## Np2NSb in R-3m, no. 166
PBEsol results
a: 3.333 Å
unit-cell edge length c: 23.87 Å
density: 13.23 g/cm3
mean nearest-neighbour distance: 2.589 Å
minimum distance between any two atoms: 2.379 Å

## Zr2NbIn in P4/mmm, no. 123
PET-OMAD-S (machine-learned potential) results
VRH shear modulus G: 27.39 GPa
E_Hill: 75.43 GPa
elastic stiffness constant C11: 122.7 GPa
elastic stiffness constant C12: 105.3 GPa
elastic stiffness constant C13: 89.65 GPa
elastic stiffness constant C33: 112.3 GPa